DFT results

Compound & Symmetry & Method & Bulk modulus B0 [GPa] \\
\hline
monoclinic C10H15N3O4 & Pc & r2SCAN+rVV10 & 15 \\